Calculated properties

1. Pd3PtCd2 (P4/mmm, No. 123): r²SCAN+SOC volume 16.2 Å³/atom
2. Sr3CaZr4O12 (P-42m): rigid-ion Morse (force field) (remark: doubtful: the cell and its end members may not have kept one structure) energy of mixing from SrZrO3 and CaZrO3 in the I4/mcm structure 4.225 meV/atom